First-principles data

| crystal | space group | case | theory | surface energy [J/m²] |
|---|---|---|---|---|
| Zn4Ti3Ge3O16 | P-1 | (001) surface | r2SCAN | 1.78 |